DFT results

Within MACE-MPA-0 (machine-learned potential), Au4CaPt2 (#139) is found to have an incompressibility of 117 GPa. In3Mg3Pt2Rh (#189) was studied in GGA-PBEsol, where its incompressibility equals 94 GPa. C4CrV5 (#8) was studied in PET-OMat-S (machine-learned potential), where its incompressibility equals 264 GPa. V4W3 (#139) was studied in PET-OMAD-S (machine-learned potential), where its incompressibility equals 219 GPa. Mg2Sr3Zn7 (#12) was studied in GGA-PBEsol, where its incompressibility equals 45 GPa. Within GGA-PBEsol, TiVWMn (F-43m) is found to have an incompressibility of 229 GPa. MgZn3Ga2P2N8 (P1) was studied in GGA-PBEsol, where its incompressibility equals 186 GPa. Within GGA-PBEsol, ordered VNi4Al0.5Ga0.5 (#2) (remark: doubtful: it relaxed to a cell whose proportions differ from the given one's by over 8%) is found to have an incompressibility of 213 GPa. Ag3Cd2CuSi2Te8 (#5) was studied in PET-OMat-S (machine-learned potential), where its incompressibility equals 41 GPa. Fr2I5Tl3 (#12) was studied in PET-MAD-S 1.6 (machine-learned potential), where its incompressibility equals 11 GPa. CdHgMgPbSe4 (#82) was studied in GGA-PBEsol, where its incompressibility equals 45 GPa. ordered Sc0.4In0.4Ga0.2N (#71) was studied in SevenNet-l3i5 (machine-learned potential), where its incompressibility equals 189 GPa. Within GGA-PBEsol, RuZr4 (#2) is found to have an incompressibility of 120 GPa. Y2ZrRh3 (P-3m1) was studied in PET-OMat-S (machine-learned potential), where its incompressibility equals 121 GPa. Within rVV10, Bi2In2Sb2Te9 (#12) is found to have an incompressibility of 34 GPa. ordered Mg0.5Zn0.5Sc (#123) was studied in GGA-PBEsol, where its incompressibility equals 61 GPa.